Task: estimate the r2SCAN result for a metal with a share of the trapped electrons at an O vacancy (charge 0) in amorphous InGaZnO4 of low density (5.24 g/cm³) (remark: such values missed their lab check; a learned potential made the glass; some sites aren't minima in HSE06; some sites include a lasting rearrangement of the glass).
Answer: average absolute value of e²qQ/h (C_Q) for ⁷¹Ga at 24 such sites occupied by gallium 20.3 MHz, minimum absolute ⁷¹Ga quadrupolar coupling constant C_Q among 24 sites where that atom is Ga 9.5 MHz, maximum magnitude of C_Q(⁷¹Ga) over 24 such Ga sites 36.5 MHz and std. dev. (1σ) of abs(C_Q) for ⁷¹Ga over 24 sites where the atom is Ga 7.4 MHz